DFT results

We ran LAK on r2SCAN geometries on a Ga atom (bonded to 4 O; to 6 O without the defect; 2.34 Å from the defect) at an O vacancy (charge +2; the missing O was bonded to 3 In and 1 Ga; nearest metals In at 2.1 Å, Ga at 2.3 Å, In at 2.5 Å, In at 3.0 Å and Ga at 3.3 Å) in InGaZnO4 in the amorphous phase (remark: such values missed their lab check; a learned potential made the glass; includes a lasting rearrangement of the glass) and found that its nuclear quadrupole coupling constant C_Q of ⁷¹Ga is -20.1 MHz.